First-principles data

CsK3H4 (space group I4/mmm), at 1.5 GPa by r²SCAN → low-frequency dielectric constant 9
spinel Mg2SiO4 by GGA-PBEsol → low-frequency dielectric constant 8; vs lab value: Mg2SiO4 (forsterite, Pnma): static permittivity 6.2 (298 K)
Al2SSe2 (space group #8) by GGA-PBEsol (remark: doubtful) → low-frequency dielectric constant 9
RbAlPH (space group #186) by r²SCAN → low-frequency dielectric constant 8